Calculated properties

H-WTe2 monolayer on a polar monolayer of CuInP2S6, √3×√3 on 1×1 cells, rotated by 30°, the polar layer strained to fit, the polar layer's dipole away from H-WTe2, which lies on its side without the Cu by rev-vdW-DF2 with spin-orbit coupling (remark: not checked against measurements; rough, as the gap is nearly or fully closed) → valence band offset (H-WTe2's edge minus the polar layer's) 1.529 eV, valence band edge of H-WTe2 relative to the vacuum below the polar layer -4.474 eV, conduction band edge of H-WTe2 relative to the vacuum below the polar layer -3.629 eV